oxygen-deficient Be-doped rutile TiO2 (1 Ti-site Be and 1 O vacancy in 16 f.u.), lowest-energy configuration found, relaxed to zero stress, space group P1, parent rutile axes with a ≤ b | PBEsol (remark: not checked against measurements; the rutile cell is partly reconstructed; the rutile cell can't hold a distortion that may lower it) | a-axis length: 4.589 Å | cell parameter along the b axis: 4.651 Å | lattice parameter c: 2.928 Å | volume per formula unit: 31.24 Å³ | maximum deviation of the cell angles from 90°: 0.8 °